compound  space group  system  functional  result
GaAlCa₂O₅  Cm  -  SevenNet-l3i5 (machine-learned potential)  E_form -2.69 eV atom⁻¹
RbLiCd3O4  Cm  +1% uniaxial strain along [010], other dimensions held  r²SCAN  calculated direct band gap 1.211 eV
Zn₂Ag₂LaMg  P3̄m1  -  rSCAN  density of electronic states g(E) within roughly 0.2 eV on either side of the Fermi level 0.649 states/eV per atom
InO  I4/mmm  at 2 GPa  M06-HF  calculated direct band gap 8.016 eV